DFT results

1. cubic InP (F-43m), 4 GPa: PBEsol+D3(BJ) me* 0.08 m₀ [expt.: InP (F-43m) at ambient pressure: electron mass 0.077 m_e (conductivity)]
2. chalcopyrite AgGaSe2: GLLB-SC me* 0.09 m₀